Calculated properties

Compound & Symmetry & System & Theory & Remark & Result & expt. \\
\hline
Ti2Zr2CN3 & R3m, #160 & (11-20) face, 4.7-Å-thick slab & WC & - & vacuum work function 3.0 eV & - \\
CrB-type ScSi & - & iridium-for-silicon substitution, 1/14 substitution & PBEsol & - & substitutional energy 0.5 eV & - \\
SnIn2Ni6Sb & Pmm2, #25 & neutral nickel vacancy (next to 2 In, 6 Ni, 2 Sb and 1 Sn), relative to the pure elements, supercell of 30 atoms & LDA & doubtful: it includes the strain energy of another functional's geometry & E_form -0.2 eV & - \\
Nb3Ta8 & C2/m, #12 & (001) face, 10.9-Å-thick slab & r2SCAN & - & average nearest-neighbor distance ⟨dNN⟩ 2.696 Å; slab thickness between the outermost nuclei 9.789 Å; shortest interatomic contact 2.518 Å & - \\
NiCo2W & I4/mmm, #139 & - & r2SCAN+rVV10 & - & cell volume per atom 11 Å³/atom & - \\
KBH4 & P42/nmc, #137 & (100) face, 7.0-Å-thick slab & HSE06 & - & slab thickness between the outermost nuclei 6.584 Å; shortest interatomic contact 1.221 Å & - \\
SnInCuTe2Se2 & P1, #1 & - & PBEsol & - & computed electronic band gap 0.2 eV & - \\
Al3Co2RhHf3 & P-62m, #189 & (10-10) face, 11.9-Å-thick slab & MGGAC & - & electronic density of states near the Fermi level (within about 0.2 eV) 0.671 states/eV per atom & - \\
SnPbMgSe3 & P3m1, #156 & (11-20) face, 4.1-Å-thick slab & PBEsol & - & conduction band minimum below the vacuum level 3.3 eV & - \\
OsRbCsO4 & I-4, #82 & (100) face, 13.2-Å-thick slab & PBEsol & - & computed min. direct gap 1.120 eV & - \\
Cu2AuAg7Mn & Cm, #8 & - & MACE-MPA-0 (machine-learned potential) & - & ΔHf 0.1 eV per atom & - \\
CoTa5 & C2/m, #12 & (100) face, 4.8-Å-thick slab & PBEsol+DMFT & - & long-time d-shell moment in the paramagnet (maximum over sites) 0.809 μ_B; maximum short-time (τ = 0) d-shell moment 1.544 μ_B & - \\
SrCuF4 & I4/mcm & Mn substituting for Cu, 1 in 4 & LDA & doubtful: the moment doesn't fit the electron count, so bands are partly filled on this k-mesh & total spin magnetic moment of the cell 5.811 μ_B; highest spin magnetic moment among all atomic sites 4.225 μ_B & - \\
Al4Ni7CuTi4 & P-43m, #215 & - & PBEsol & - & cell volume per atom 12 Å³/atom & - \\
Ca2PF & Pmmn, #59 & (010) face, 4.2-Å-thick slab & r2SCAN & - & surface energy γ 0.7 J m⁻² & - \\
AuAgLa2 & Pmn21, #31 & - & SevenNet-l3i5 (machine-learned potential) & - & transverse acoustic velocity vT in polycrystalline form 1.093 km/s; Debye temperature from elastic wave velocities 120.7 K & - \\
AlGa5As2Sb4 & Pmm2, #25 & neutral arsenic-on-gallium antisite defect (site 1 of 5), cell size N_atoms = 24 & rev-vdW-DF2+U & - & computed energy separation between the highest filled and lowest empty states 0.000 eV & - \\
HgIn4Te3 & P2/c, #13 & - & PET-OMAD-S (machine-learned potential) & - & cell volume per atom 29 Å³/atom & - \\
In3Mg2Ca3 & Immm, #71 & (010) face, 9.8-Å-thick slab & HSE12s & doubtful: it includes the strain energy of another functional's geometry & surface energy γ 0.6 J m⁻² & - \\
CaRbF3 & P4/mbm, #127 & (100) face, 12.5-Å-thick slab & HISS & - & computed min. direct gap 8.583 eV & bulk CaRbF3 (perovskite, Pm-3m): band gap 10.8 eV (impurity luminescence excitation spectrum) \\
Ni2Pt2Fe & R3m, #160 & - & PBEsol & - & cell volume per atom 13 Å³/atom & - \\
PtAg3 & I4/mmm & (100) surface, 6.1 Å film & PBEsol & - & vacuum work function 4.8 eV & - \\
Ca6NiAs2 & P-62m & (10-10) surface, 20.4 Å film & r2SCAN & - & electronic density of states near the Fermi level (within about 0.2 eV) 0.491 states/eV per atom & - \\
Ti2ScKO6 & C2/c, #15 & - & PBEsol & - & ΔHf -3.0 eV per atom & - \\